First-principles data

DFT-PBEsol predicts that Ba4CoO8Ti (space group Cmmm) has an atomic volume of 14 Å3/atom.
r2SCAN+rVV10 gives ordered PtS0.5SeTe0.5 (space group P21) a harmonic average of the effective mass of holes over crystal directions of 0.736 m₀.
DFT-HSE06 predicts that the Ta8V(110) surface (space group I4/mmm) (13.8 Å thin film) has a calculated Eg of 0.0 eV.
DFT (LDA) predicts that S-site Br (site 6 of 8) in HfPtS8Sn2 (space group P3m1) (1/24 substitution) (remark: doubtful) has a substitution energy of -0.1 eV.
DFT-r2SCAN gives a neutral Ti vacancy (site 3 of 3) in Ti5Cu3 (space group P4/mmm) (32-atom cell) an average outward movement of the atoms coordinating the defect site of -0.086 angstrom and a maximum host-atom displacement of 0.231 angstrom.
DFT-r2SCAN predicts that Ba2CaCdSe8Ti2 (space group Pm) (remark: doubtful) has a CBM effective mass of 1.84 m₀.
r2SCAN+SOC predicts that Ba4BiI5 (space group Immm) (remark: doubtful: it includes the strain energy of another functional's geometry) has a formation energy from the elements of -2.0 eV atom⁻¹.
MACE-MPA-0 (machine-learned potential) gives neutral interstitial O in Bi3GaHf2 (space group P-4m2) (24-atom cell, μi = μi(pure element)) a formation energy of -3.6 eV.